First-principles data

compound; space group; functional; shear modulus [GPa]; modulus of elasticity in tension [GPa]
Eu(SCN)₂; C2/c; r²SCAN; 17; 43
SrIr2Ga2; I4/mmm; r²SCAN; 40; 107
NbVW₂; Immm; r²SCAN; 71; 194
NbWReC; P4/nmm; r²SCAN; 191; 480